IrTl2AsO8 (Cmmm) / LAK / magnetic moment 0.16 μ_B/atom
Co3Ni5Sn4 (P3m1) / DFT (r2SCAN) (remark: doubtful) / magnetic moment 0.34 μ_B/atom
YCrPt6 (P4/mmm) / HSE12s / magnetic moment 0.26 μ_B/atom
CdCr₂VO₆ (No. 146) / WC / magnetic moment 0.70 μ_B/atom
V₂TiReS₈ (No. 25), Pmm2 order with 0% unlike pairs / BEEF-vdW / magnetic moment 0.15 μ_B/atom
Mn2Pd3Ag4Au2 (C2/m), spins ferromagnetic / DFT (r2SCAN) / magnetic moment 0.82 μ_B/atom
UAg₂Si₂ (No. 139) / DFT-PBEsol / magnetic moment 0.52 μ_B/atom
Ag2Sb2MnSe6 (C2/m) / LDA+SOC / magnetic moment 0.33 μ_B/atom
Li₂MnSnS₄ (No. 7) / DFT-PBEsol / magnetic moment 0.62 μ_B/atom
MnNb₂S₄Se₂ (No. 156), spins alternating (10-10) planes / r2SCAN+rVV10 (remark: doubtful) / magnetic moment 0.00 μ_B/atom
NpCuSbO (No. 129), +5.4% shear strain between [110] and [001] / DFT-PBEsol / magnetic moment 0.81 μ_B/atom
MnFe3 (R-3m) / LAK / magnetic moment 2.74 μ_B/atom
Mg₂Fe₃In (No. 166) / hybrid DFT (HSE06) / magnetic moment 1.39 μ_B/atom
Li₂RuO₃ (No. 71) / BLYP / magnetic moment 0.21 μ_B/atom
IrCo₃ (No. 12) / vdW-DF-C09 / magnetic moment 1.03 μ_B/atom
CoNi₄Al₅ (No. 156), at 2 GPa / hybrid DFT (HSE06) / magnetic moment 0.26 μ_B/atom
Y₆FeAs₂ (No. 189) / hybrid DFT (HSE06) / magnetic moment 0.09 μ_B/atom
ErTaO₄ (No. 13) / hybrid DFT (HSE06) / magnetic moment 0.50 μ_B/atom
RbCoSe₂ (No. 15) / hybrid DFT (HSE06) / magnetic moment 0.08 μ_B/atom
NaMnPO₅ (No. 2), +3% shear strain between [001] and [010] / DFT-PBEsol / magnetic moment 0.00 μ_B/atom
MnGa4 (Im-3m), +4.5% shear strain between [110] and [001] / hybrid DFT (HSE06) (remark: not the ground state) / magnetic moment 0.20 μ_B/atom
NbNi₄ (No. 166) / DFT-PBEsol / magnetic moment 0.35 μ_B/atom
Fe3Co3PdNi5 (Pmm2), at 8 GPa / SOGGA / magnetic moment 1.37 μ_B/atom
Ba₂UCoS₆ (No. 225) / AM05 / magnetic moment 0.10 μ_B/atom
VBr3 (C2/m), spins ferromagnetic / DFT (r2SCAN) / magnetic moment 0.50 μ_B/atom
Mn2MoN (P-6m2) / DFT-PBEsol / magnetic moment 0.12 μ_B/atom
CoPt₂Zn (No. 99) / DFT (r2SCAN) / magnetic moment 0.51 μ_B/atom
RbOsBr6 (R-3m), at 1 GPa / hybrid DFT (HSE06) (remark: doubtful: two programs disagree under PBEsol) / magnetic moment 0.38 μ_B/atom
C₁₄H₂₄CoN₂O₁₅P₄ (No. 15) / TASK / magnetic moment 0.05 μ_B/atom
CrTe₃Se₈ (No. 164) / DFT (LDA) / magnetic moment 0.17 μ_B/atom
C15 Mg₂Gd / rSCAN / magnetic moment 2.84 μ_B/atom
Ba₂MnB₂O₆ (No. 12), spins ferromagnetic / r2SCAN+SOC / magnetic moment 0.45 μ_B/atom